Simulation summary

PtSbTe (P2₁3) / the Boltzmann equation for a metal (on r²SCAN's electron-phonon coupling, with PBEsol's spin-orbit correction) / r2SCAN electron mean free path at 300 K, including any spin-orbit correction 6.1 nm / phonon-limited electrical resistivity at 300 K (r2SCAN, including any spin-orbit correction) 37.44 μΩ cm / electrical resistivity of a square nanowire 8 nm wide at 300 K (r2SCAN, with any SOC correction) 68.5 μΩ cm / τ_Drude (300 K, r2SCAN, SOC-corrected where applicable) 8.9 fs / electrical resistivity anisotropy ratio (max/min) 1.00 / electron-phonon resistivity at 300 K along the direction of highest conductivity 37.44 μΩ cm
Pd₅InAs (P4/mmm) / phonons alone in r²SCAN, at 300 K / r2SCAN electron mean free path at 300 K, including any spin-orbit correction 28.7 nm / phonon-limited electrical resistivity at 300 K (r2SCAN, including any spin-orbit correction) 12.77 μΩ cm
Sc3Mg13 (Amm2) / phonons alone in r²SCAN, at 300 K / r2SCAN electron mean free path at 300 K, including any spin-orbit correction 7.3 nm / phonon-limited electrical resistivity at 300 K (r2SCAN, including any spin-orbit correction) 32.69 μΩ cm
BaCuGa (P2₁3) / phonons alone in r²SCAN, at 300 K / r2SCAN electron mean free path at 300 K, including any spin-orbit correction 10.2 nm / phonon-limited electrical resistivity at 300 K (r2SCAN, including any spin-orbit correction) 70.90 μΩ cm
Sc₃TaRu₄ (I4/mmm) / the Boltzmann equation for a metal (on r²SCAN's electron-phonon coupling, with PBEsol's spin-orbit correction) / r2SCAN electron mean free path at 300 K, including any spin-orbit correction 24.0 nm / phonon-limited electrical resistivity at 300 K (r2SCAN, including any spin-orbit correction) 5.29 μΩ cm / electrical resistivity of a square nanowire 8 nm wide at 300 K (r2SCAN, with any SOC correction) 18.2 μΩ cm / τ_Drude (300 K, r2SCAN, SOC-corrected where applicable) 28.8 fs / electrical resistivity anisotropy ratio (max/min) 1.10 / electron-phonon resistivity at 300 K along the direction of highest conductivity 5.12 μΩ cm
LaNi₂In₂ (C2/m) / phonons alone in r²SCAN, at 300 K / r2SCAN electron mean free path at 300 K, including any spin-orbit correction 6.5 nm / phonon contribution to the electrical resistivity at 300 K 25.69 μΩ cm
KCa₃Pd₈ (R3m) / phonons alone in r²SCAN, at 300 K / r2SCAN electron mean free path at 300 K, including any spin-orbit correction 10.9 nm / phonon-limited electrical resistivity at 300 K (r2SCAN, including any spin-orbit correction) 22.09 μΩ cm
ReAl (P4/nmm) / the Boltzmann equation for a metal (on r²SCAN's electron-phonon coupling, with PBEsol's spin-orbit correction) / r2SCAN electron mean free path at 300 K, including any spin-orbit correction 12.3 nm / phonon-limited electrical resistivity at 300 K (r2SCAN, including any spin-orbit correction) 42.16 μΩ cm / electrical resistivity of a square nanowire 8 nm wide at 300 K (r2SCAN, with any SOC correction) 90.4 μΩ cm / τ_Drude (300 K, r2SCAN, SOC-corrected where applicable) 30.7 fs / r2SCAN electrical resistivity anisotropy ratio (max/min, including any SOC correction) 1.11 / phonon-limited resistivity at 300 K along the most conductive direction (r2SCAN, with any spin-orbit correction) 40.82 μΩ cm
Li₂PdH₂ (I4/mmm) / phonons alone in r²SCAN, at 300 K / r2SCAN electron mean free path at 300 K, including any spin-orbit correction 38.5 nm / phonon-limited electrical resistivity at 300 K (r2SCAN, including any spin-orbit correction) 10.73 μΩ cm
In₄As₃Te (I4̄2m) / the Boltzmann equation for a metal (on r²SCAN's electron-phonon coupling, with PBEsol's spin-orbit correction) / r2SCAN electron mean free path at 300 K, including any spin-orbit correction 7.4 nm / phonon-limited electrical resistivity at 300 K (r2SCAN, including any spin-orbit correction) 41.94 μΩ cm / electrical resistivity of a square nanowire 8 nm wide at 300 K (r2SCAN, with any SOC correction) 72.2 μΩ cm / τ_Drude (300 K, r2SCAN, SOC-corrected where applicable) 9.5 fs / r2SCAN electrical resistivity anisotropy ratio (max/min, including any SOC correction) 1.27 / phonon-limited resistivity at 300 K along the most conductive direction (r2SCAN, with any spin-orbit correction) 38.99 μΩ cm
YHfZr₂N₄ (R3m) / the Boltzmann equation for a metal (on r²SCAN's electron-phonon coupling, with PBEsol's spin-orbit correction) / r2SCAN electron mean free path at 300 K, including any spin-orbit correction 5.8 nm / phonon contribution to the electrical resistivity at 300 K 19.00 μΩ cm / electrical resistivity of a square nanowire 8 nm wide at 300 K (r2SCAN, with any SOC correction) 29.3 μΩ cm / τ_Drude (300 K, r2SCAN, SOC-corrected where applicable) 5.8 fs / r2SCAN electrical resistivity anisotropy ratio (max/min, including any SOC correction) 1.08 / phonon-limited resistivity at 300 K along the most conductive direction (r2SCAN, with any spin-orbit correction) 18.50 μΩ cm
Hf₂ZrN₂ (R3̄m) / the Boltzmann equation for a metal (on r²SCAN's electron-phonon coupling, with PBEsol's spin-orbit correction) / r2SCAN electron mean free path at 300 K, including any spin-orbit correction 6.4 nm / phonon contribution to the electrical resistivity at 300 K 35.44 μΩ cm / electrical resistivity of a square nanowire 8 nm wide at 300 K (r2SCAN, with any SOC correction) 40.8 μΩ cm / τ_Drude (300 K, r2SCAN, SOC-corrected where applicable) 12.7 fs / r2SCAN electrical resistivity anisotropy ratio (max/min, including any SOC correction) 1.91 / phonon-limited resistivity at 300 K along the most conductive direction (r2SCAN, with any spin-orbit correction) 24.16 μΩ cm
Zr₈N₅ (P4̄m2) / phonons alone in r²SCAN, at 300 K / r2SCAN electron mean free path at 300 K, including any spin-orbit correction 4.4 nm / phonon contribution to the electrical resistivity at 300 K 55.62 μΩ cm
RbNa₃Hg₄ (Pmma) / the Boltzmann equation for a metal (on r²SCAN's electron-phonon coupling, with PBEsol's spin-orbit correction) / r2SCAN electron mean free path at 300 K, including any spin-orbit correction 5.5 nm / phonon-limited electrical resistivity at 300 K (r2SCAN, including any spin-orbit correction) 51.48 μΩ cm / electrical resistivity of a square nanowire 8 nm wide at 300 K (r2SCAN, with any SOC correction) 49.3 μΩ cm / τ_Drude (300 K, r2SCAN, SOC-corrected where applicable) 7.6 fs / electrical resistivity anisotropy ratio (max/min) 2.89 / electron-phonon resistivity at 300 K along the direction of highest conductivity 33.23 μΩ cm
Ca₅Ni₂Sb (I4/mcm) / the Boltzmann equation for a metal (on r²SCAN's electron-phonon coupling, with PBEsol's spin-orbit correction) / r2SCAN electron mean free path at 300 K, including any spin-orbit correction 5.9 nm / phonon-limited electrical resistivity at 300 K (r2SCAN, including any spin-orbit correction) 62.71 μΩ cm / electrical resistivity of a square nanowire 8 nm wide at 300 K (r2SCAN, with any SOC correction) 80.6 μΩ cm / Drude scattering time τ at 300 K 17.4 fs / r2SCAN electrical resistivity anisotropy ratio (max/min, including any SOC correction) 3.65 / phonon-limited resistivity at 300 K along the most conductive direction (r2SCAN, with any spin-orbit correction) 47.53 μΩ cm
MgHg (Pm-3m) / the Boltzmann equation for a metal (on r²SCAN's electron-phonon coupling, with PBEsol's spin-orbit correction) / r2SCAN electron mean free path at 300 K, including any spin-orbit correction 9.3 nm / phonon-limited electrical resistivity at 300 K (r2SCAN, including any spin-orbit correction) 9.94 μΩ cm / electrical resistivity of a square nanowire 8 nm wide at 300 K (r2SCAN, with any SOC correction) 17.0 μΩ cm / τ_Drude (300 K, r2SCAN, SOC-corrected where applicable) 6.2 fs / r2SCAN electrical resistivity anisotropy ratio (max/min, including any SOC correction) 1.00 / phonon-limited resistivity at 300 K along the most conductive direction (r2SCAN, with any spin-orbit correction) 9.94 μΩ cm